Calculated properties

Within r²SCAN, Si migration by the vacancy mechanism in ZnTe (space group F-43m) (zinc-blende, on Zn's site, paired with a vacancy of Zn, charge 0) is found to have a migration barrier (in all three dimensions) of 1.91 eV and a top of the highest hop in which the guest moves of 1.91 eV.
The (010) surface of barium arsenide Ba$_{3}$As$_{14}$ (space group P2$_{1}$/c, No. 14) (outermost layer half a plane of BaAs$_{2}$, subsurface As, As, As, Ba, As, 2 As, 2 As, As, Ba, As, As, As and BaAs$_{2}$, from the bulk band edges) was studied in r2SCAN+rVV10, where its electron affinity equals 2.51 eV.
Li on Mg's site in Mg3ZnO4 (space group Cm) (site 2a at 0.25 0 0.92) was studied in r2SCAN with HSE06 band edges (remark: further charges may be stable), where its emission width at 300 K (electron capture at charge 0) equals 0.66 eV.
The (211) surface of lanthanum gold antimonide La$_{3}$Au$_{3}$Sb$_{4}$ (space group I-43d, No. 220) (outermost layer Sb, subsurface La, from the bulk band edges) was studied in r2SCAN+rVV10, where its electron affinity equals 3.45 eV.
Within r2SCAN+rVV10 with HSE06 band edges, the point defect V$_{\mathrm{S}}$ in bismuth indium sulfide BiInS$_{3}$ (space group P2$_{1}$/m, No. 11) (2e site (0.75, 0.25, 0.48)) (remark: further charges may be stable) is found to have a transition level above valence band (+2/0) of 0.99 eV and a transition level below conduction band (+2/0) of 0.98 eV.
Within HSE, the Ba$_{\mathrm{Hf}}$-In$_{\mathrm{Hf}}$ complex in monoclinic hafnium oxide (space group P2$_{1}$/c, No. 14) (remark: the host may rearrange around Ba_Hf–In_Hf(-1)) is found to have a transition level above valence band (-1/-3) of 2.08 eV and a transition level below conduction band (-1/-3) of 3.60 eV.
Within DD-RSH-CAM, the point defect V$_{\mathrm{Zn}}$ in Ba$_{2}$O$_{7}$Si$_{2}$Zn (space group C2/c, No. 15) is found to have a transition level above valence band (-1/-2) of 3.40 eV and a transition level below conduction band (-1/-2) of 4.68 eV.
Within r²SCAN, the (010) surface of HgZn3S4 (space group Pmn21) (ending in HgZnS over S, from the bulk band edges) is found to have an electron affinity of 4.38 eV.
The (100) surface of calcium gallate (CaGa$_{2}$O$_{4}$) (space group Pna2$_{1}$, No. 33) (outermost layer O (out of 3 O), subsurface 2 O (out of 3 O) and CaO, from the bulk band edges) was studied in HSE, where its electron affinity equals 2.86 eV.
The (10-11) surface of scandium iridium silicide ScIr$_{3}$Si$_{7}$ (space group R-3c, No. 167) (outermost layer IrSi, subsurface Sc and, on the other side, outermost layer Si, subsurface Si, IrSi and Si) was studied in r²SCAN, where its mean surface energy equals 1.84 J/m² and its mean tensile surface stress averaged over directions equals 1.6 N/m.
Within r²SCAN, the point defect V$_{\mathrm{Y}}^{0}$ in Ge$_{2}$O$_{12}$Y$_{5}$ (space group C2/m, No. 12) (4i site at (0.31, 0, 0.66), Y-rich conditions) is found to have a unrelaxed formation energy of 15.53 eV.
Within HSE, the point defect V$_{\mathrm{Si}}$ in CN$_{4}$Si$_{2}$ (space group Aea2, No. 41) is found to have a transition level above valence band (-2/-4) of 3.95 eV and a transition level below conduction band (-2/-4) of 1.84 eV.
Within HSE, the Ta$_{\mathrm{W}}$-V$_{\mathrm{W}}$ complex in 2H-tungsten disulfide (space group P6$_{3}$/mmc, No. 194) is found to have a net spin moment (charge -1) of 0 μB and a net spin moment (charge -2) of 1 μB.
Within HSE, the Ge$_{\mathrm{Ga}}$-Si$_{\mathrm{Ga}}$ complex in beta-gallium oxide is found to have a binding energy (positive if they attract) (Fermi level at the host's own trapped hole's level) of -0.36 eV, a binding energy (positive if they attract) (Fermi level at mid-gap) of -0.36 eV, a binding energy (positive if they attract) (Fermi level at the conduction band's bottom) of -0.36 eV and a binding energy (positive if they attract) (between neutral defects) of -0.36 eV.
A random alloy of Mn0.75Co0.25B (space group Pnma) was studied in r²SCAN, where its mean nearest neighbour distances (Mn–B) equals 2.17 Å and its mean nearest neighbour distances (Co–B) equals 2.16 Å.
The point defect V$_{\mathrm{In}}$ in yttrium indium oxide (YInO$_{3}$) (space group P6$_{3}$cm, No. 185) (Δμ at the growth limit of lowest defect ΔH$_{f}$) was studied in r2SCAN with HSE06 band edges, where its formation energy with Fermi level at valence band top (charge +3) equals 2.69 eV, its formation energy with Fermi level at valence band top (charge +1) equals 4.27 eV, its formation energy with Fermi level at valence band top (charge 0) equals 5.45 eV, its formation energy with Fermi level at valence band top (charge -2) equals 8.44 eV and its formation energy with Fermi level at valence band top (charge -3) equals 10.70 eV.
Within r²SCAN, the (010) M-yttrium niobate surface (outermost layer 2 O, subsurface Y, from the bulk band edges) is found to have an ionization potential of 7.67 eV.
Within r2SCAN with HSE06 band edges, Cl on O's site in inverse spinel Mg2SnO4 (space group Imma) (site 8h at 0 0.02 0.24, in the growth that favours it most) (remark: further charges may be stable) is found to have a formation energy with Fermi level at valence band top (charge +1) of -1.62 eV and a formation energy with Fermi level at valence band top (charge -1) of 7.72 eV.
Within r2SCAN with HSE06 band edges, the point defect Be$_{\mathrm{i}}$ in strontium beryllium nitride SrBe$_{2}$N$_{2}$ (space group I4/mcm, No. 140) (remark: further charges may be stable) is found to have an emission width at 300 K (hole capture at charge +1) of 0.49 eV.
Within r2SCAN+U, the random-alloy phase of CaNi$_{0.5}$Fe$_{0.5}$Si$_{2}$O$_{6}$ (space group C2/c, No. 15) is found to have an energy of formation of -2.90 eV per atom.
Within HSE, the (100) surface of lanthanum manganese oxide LaMn$_{2}$O$_{5}$ (space group Pbam, No. 55) (outermost layer LaO$_{2}$, subsurface MnO$_{2}$, from the bulk band edges) is found to have an ionization potential of 5.95 eV.
Within r²SCAN, the (110) surface of NaCu(SO4)F (space group C2/c) (ending in O over Na, from the bulk band edges) is found to have an ionization potential of 7.12 eV.
Within RPA+ on HSE06's orbitals, Cd migration by the vacancy mechanism in ZnO (wurtzite, on Zn's site, paired with a vacancy of Zn, charge -2) (remark: this method missed its lab check) is found to have a migration barrier (in all three dimensions) of 1.17 eV.
Within r2SCAN with HSE06 band edges, the point defect Cu$_{\mathrm{Mg}}$ in copper magnesium oxide Cu$_{2}$MgO$_{4}$ (space group I4$_{1}$/a, No. 88) is found to have a unpaired electrons (charge +1) of 2 and a unpaired electrons (charge 0) of 1.
Within r²SCAN, the (111) surface of osbornite (titanium nitride) (outermost layer half a plane of Ti, subsurface N) is found to have a tensile surface stress averaged over directions of -0.1 N/m.
Within r²SCAN, an isolated Mo solute atom in D024 Pd$_{3}$Ti (space group P6$_{3}$/mmc, No. 194) (remark: it replaces Ti; with a chemical potential of -2.16 eV for the replaced atom) is found to have a heat of solution from its element of 0.76 eV.
Within HSE, the (10-2) surface of cesium sulfamate (CsNH$_{2}$SO$_{3}$) (space group P2$_{1}$/c, No. 14) (outermost layer half a plane of H, subsurface N, half a plane of H and O, from the bulk band edges) is found to have an electron affinity of -0.28 eV.
The point defect Ge$_{\mathrm{P}}$ in alpha-zinc diphosphide (space group P4$_{3}$2$_{1}$2, No. 96) (Wyckoff 8b, (x, y, z) = (0.18, 0.7, 0.44)) was studied in r2SCAN with HSE06 band edges, where its emission width at 300 K (electron capture at charge 0) equals 0.23 eV.
The point defect V$_{\mathrm{Sr}}$ in strontium thioaluminate (SrAl$_{2}$S$_{4}$) (space group Fddd, No. 70) (Wyckoff position 8b at (0.12, 0.12, 0.62), most favourable chemical potential limit for the defect) was studied in r2SCAN with HSE06 band edges (remark: further charges may be stable), where its formation energy with Fermi level at valence band top (charge +3) equals 1.73 eV, its formation energy with Fermi level at valence band top (charge 0) equals 2.75 eV, its formation energy with Fermi level at valence band top (charge -1) equals 3.72 eV and its formation energy with Fermi level at valence band top (charge -2) equals 5.11 eV.
Within r2SCAN with HSE06 band edges, the point defect Al$_{\mathrm{Be}}$ in magnesium beryllium selenide MgBeSe$_{2}$ (space group I-42d, No. 122) (remark: further charges may be stable) is found to have a transition level above valence band (+1/-1) of 3.41 eV and a transition level below conduction band (+1/-1) of 0.24 eV.
Within r2SCAN+rVV10 with HSE06 band edges, Tm on Te's site in Ta6O13(TeO3)2 (space group P63/m) (in the growth that favours it most) is found to have a formation energy with Fermi level in mid gap of 0.88 eV.
The (101) surface of tetragonal TbAg2Si2 (space group I4/mmm) (outermost layer Tb, subsurface Ag and, on the other side, outermost layer Ag, subsurface Si) was studied in r²SCAN, where its mean surface energy equals 1.44 J/m² and its mean tensile surface stress averaged over directions equals 0.6 N/m.